Calculated properties

With HSE06, we obtain for Zn2SeS (P-4m2, tetragonal) (remark: doubtful: it includes the strain energy of another functional's geometry) an energy of mixing from ZnSe and ZnS in the F-43m structure of 9.047 meV/atom.